First-principles data

crystal; space group; case; theory; remark; surface energy [J/m2]
Cr₅B₄; P4₂/mmc; (111) surface plane; DFT (r2SCAN); -; 2.72
La₃SbP₂; Immm; (001) surface plane; r2SCAN+rVV10; -; 0.71
Ta₄Ga₂C₃; P-3m1; (0001) surface plane; DFT (r2SCAN); -; 1.51
Sc6V21C26; Fm-3m; (100) surface; DFT (r2SCAN); -; 1.24
cubic perovskite SrNbO₃; -; (211) surface plane; DFT (r2SCAN); -; 1.48
Sb₃AsS₄Br₃Cl; P1; (100) surface plane; r2SCAN+rVV10; -; 0.20
BaAc₂O₄; R-3m; (01-15) surface plane; r2SCAN+rVV10; -; 0.74
ZnBeTe2; I-42d; (102) surface; DFT (r2SCAN); -; 0.37
TaMo₅N₉; Cm; (33-2) surface plane; DFT (r2SCAN); -; 2.04
Mg4ON2; R3m; (10-11) surface; r2SCAN+rVV10; may be polar; 1.44
Hf₈CN₄; R-3m; (01-12) surface plane; DFT (r2SCAN); -; 1.81
Ba2AgSb; Fm-3m; (321) surface; r2SCAN+rVV10; -; 0.62